HSE06 run on regular aluminum–oxygen bond near the interface of Al2O3 on germanium(001), 0.9 Å into the amorphous Al2O3 from interface 1, the upper (001) face of Ge against Al2O3, total charge 0, reaction: Al-O + HF → Al-F + H-O (remark: one path at one site in one model; a route with other bond changes is lower; not checked against measurements) finished: energy at the top of the minimum-energy path relative to the unreacted neutral site and isolated HF = 0.79 eV